Computed values

1. Ru2PtAg in P3m1, at 8 GPa: SCAN D(E) averaged from about 0.4 eV below to about 0.4 eV above E<sub>F</sub> 0.629 states/eV per atom
2. zirconium mononitride in P6<sub>3</sub>/mmc, uniaxial [0001] strain of +1%: TPSS D(E) averaged from about 0.2 eV below to about 0.2 eV above E<sub>F</sub> 0.291 states/eV per atom
3. ordered Sn<sub>2.5</sub>Ge<sub>0.5</sub>C<sub>2</sub> in R3m, under 10 GPa pressure: GGA-PBEsol volume per atom 17 Å³/atom
4. ScHfSi in P6<sub>3</sub>/mmc: GGA-PBEsol D(E) averaged from about 0.2 eV below to about 0.2 eV above E<sub>F</sub> 1.032 states/eV per atom